Simulation summary

PBE gives TaWMo2 (Fm-3m, No. 225) a formation energy of -0.13 eV per atom. SevenNet-0 (machine-learned potential) gives MgCd3SnSiO8 (R3m, No. 160) a formation energy of -1.72 eV per atom. PET-OMat-S (machine-learned potential) predicts that SeS3 (Im-3m, No. 229) has a formation energy of 0.49 eV per atom. PBE+D3(BJ) gives Hf2SnS2Se4 (Cm, No. 8) a formation energy of -1.07 eV per atom. rev-vdW-DF2 predicts that a 2D slab of Nb3MoS8 (Cm, No. 8) (1L) has a formation energy of -1.10 eV per atom. PBE predicts that Ga4Al2AsN3P2 (C2) has a formation energy of -0.42 eV per atom. PET-MAD-S 1.6+D3(BJ) (machine-learned potential) gives AlB3N4 (Amm2) a formation energy of -1.17 eV per atom. PET-OMat-S (machine-learned potential) predicts that SnGe3 (Pmn21) has a formation energy of 0.03 eV per atom. PET-OMAD-S (machine-learned potential) gives Hf2Sn2S5Se3 (Pm, No. 6) (remark: doubtful: it includes the strain energy of another functional's geometry) a formation energy of -0.91 eV per atom. PBE predicts that γ-MoC (P-6m2, No. 187) (remark: doubtful: it includes the strain energy of another functional's geometry) has a formation energy of -0.18 eV per atom. When it is measured, the formation enthalpy is -8.4 kJ/mol, or -0.0435 eV/atom (simple hexagonal, 298 K). PBE predicts that ZrTiGe2O8 (Immm, No. 71) (remark: doubtful: it includes the strain energy of another functional's geometry) has a formation energy of -2.32 eV per atom. PET-OMat-S (machine-learned potential) gives CoNiGe2Si2 (R-3m, No. 166) a formation energy of -0.28 eV per atom. PBEsol predicts that RbAg2I3 (Cmcm, No. 63) has a formation energy of -0.79 eV per atom. PBEsol gives Zr8C3N5 (Cmm2) (remark: doubtful: it includes the strain energy of another functional's geometry) a formation energy of -1.62 eV per atom. MACE-MPA-0+D3(BJ) (machine-learned potential) predicts that Li4SrCaNb4O14 (Amm2, No. 38) has a formation energy of -2.81 eV per atom. PBE+D3 predicts that a sheet of BiSbSeTe2 (C2/m) (1 layer) (remark: doubtful: it includes the strain energy of another functional's geometry) has a formation energy of -0.18 eV per atom. PBE+D3 gives ordered Sn0.5Si0.5O2 (Pmn2_1, No. 31) (remark: doubtful: it includes the strain energy of another functional's geometry) a formation energy of -2.04 eV per atom. rev-vdW-DF2 predicts that BiCrS2Br2 (Pmm2, No. 25) has a formation energy of -0.70 eV per atom. PBEsol predicts that Ti2ZrNbSi8 (Cm) has a formation energy of -0.64 eV per atom. PBE gives chalcopyrite CuBS2 a formation energy of -0.35 eV per atom. PBEsol predicts that ScInO3 (R3c, No. 161) has a formation energy of -2.59 eV per atom. rev-vdW-DF2 predicts that a 2D slab of orpiment (As2S3) (P2_1/c, No. 14) (1L) has a formation energy of -0.12 eV per atom. MACE-MPA-0 (machine-learned potential) gives a 2D slab of ZrSn3Se8 a formation energy of -0.57 eV per atom. r2SCAN gives Mg3Cd2Be3S8 (Cmm2) a formation energy of -1.20 eV per atom.